When HfNi12Ga3 in P4/mmm is calculated with r²SCAN, the modulus of rigidity (G) is 93.8 GPa, the tensile modulus is 244 GPa, the Poisson's ratio ν is 0.30, the D_calc is 9.89 g/cm³, the bulk modulus under hydrostatic loading is 202 GPa and the universal anisotropy index A^U is 0.77.